Simulation summary

SrCaNi4Sn2 in P-6m2; DFT (r2SCAN); Ca quadrupolar coupling magnitude 3.52 MHz; highest-frequency Ca NQR line 0.753 MHz; principal component of the electric field gradient at the tin site 22.5 ×10²¹ V/m²; asymmetry parameter η of the Sn EFG tensor 0.00